Compound	System	Functional	Remark	Most stable defect charge state with the Fermi energy at the amorphous InGaZn₄O₇ valence-band edge [e]
an O vacancy with added N near the interface of amorphous Al2O3 on amorphous InGaZn4O7	6.4 Å into the amorphous InGaZn4O7 from interface 1	DFT-HSE06	one site in one model; shallow levels aren't counted; the passivant doesn't stay bonded at the defect; a nearby site is lower; a lower state of another sort isn't counted; includes a wider rearrangement of the stack; a more oxidized form may be more stable	5